{"formula": "Ti2Rh3", "sg": "#139", "case": "(001) facet, film thickness 22.4 Å", "xc": "r2SCAN+rVV10", "remark": "doubtful: it includes the strain energy of another functional's geometry", "surface energy [J/m²]": 2.02}
{"formula": "rock-salt scandium nitride", "sg": "#225", "case": "Y substitutional on Sc, 1 out of 27", "xc": "PET-OMat-S (machine-learned potential)", "substitution energy [eV]": 0.87}
{"formula": "ScSCl", "sg": "Pmmn", "case": "sheet, 2 layers", "xc": "HSE06+D3", "electron affinity [eV]": 4.20}
{"formula": "CdZn5Te6", "sg": "#115", "case": "Li substitutional on Zn (site 3 of 3), 1 out of 10", "xc": "HSE06", "remark": "doubtful: it includes the strain energy of another functional's geometry", "substitution energy [eV]": 0.46}
{"formula": "SrScAgTe3", "sg": "#11", "case": "(001) facet, film thickness 9.5 Å", "xc": "HSE06", "electron affinity [eV]": 3.79}
{"formula": "SrCaHgAs2", "sg": "#36", "xc": "HSE06", "volume [Å³ per atom]": 26.7}
{"formula": "Sr2SCl2", "sg": "C2/m", "xc": "rVV10", "volume [Å³ per atom]": 29.7}
{"formula": "MoWSi6C8", "sg": "Amm2", "xc": "PBEsol", "density of states within about 0.4 eV of the Fermi level [states/eV per atom]": 0.508, "energy of mixing from MoSi3C4 and WSi3C4 in the Fmm2 structure [meV/atom]": 0.196}